NbTa2Ge2Si4 (Fmm2)
functional: HSE
atomic volume: 15.0 Å3/atom

MgHg2ZnTe4 (P-4m2)
functional: MGGAC
electron effective mass m*: 0.14 m_0

tetragonal Ti2WC2 (P4/mbm, #127)
functional: rev-vdW-DF2
remark: doubtful: it includes the strain energy of another functional's geometry
formation enthalpy: -0.43 eV/atom

trigonal TlCdCrI6 (P312, #149)
functional: sX-LDA
calculated band gap: 0.98 eV